{"formula": "SrCaCu2Si2", "sg": "P-3m1", "xc": "r2SCAN meta-GGA", "average volume of strontium atoms by Bader partitioning [Å^3]": 19.6, "average volume of calcium atoms by Bader partitioning [Å^3]": 14.2, "average volume of copper atoms by Bader partitioning [Å^3]": 20.4, "average volume of silicon atoms by Bader partitioning [Å^3]": 26.7}
{"formula": "trigonal PdAcTeO6", "sg": "P-31c, trigonal", "xc": "r2SCAN meta-GGA", "average volume of palladium atoms by Bader partitioning [Å^3]": 12.9, "average volume of actinium atoms by Bader partitioning [Å^3]": 22.8, "average volume of tellurium atoms by Bader partitioning [Å^3]": 8.6, "average volume of oxygen atoms by Bader partitioning [Å^3]": 14.6}
{"formula": "rhombohedral AuCsCl2", "sg": "R-3m, rhombohedral", "xc": "r2SCAN+rVV10", "average volume of cesium atoms by Bader partitioning [Å^3]": 38.8, "average volume of gold atoms by Bader partitioning [Å^3]": 36.5, "average volume of chlorine atoms by Bader partitioning [Å^3]": 33.6}
{"formula": "orthorhombic Au2Pt2Mg7", "sg": "Imm2, orthorhombic", "xc": "r2SCAN meta-GGA", "average volume of magnesium atoms by Bader partitioning [Å^3]": 6.3, "average volume of platinum atoms by Bader partitioning [Å^3]": 41.9, "average volume of gold atoms by Bader partitioning [Å^3]": 35.8}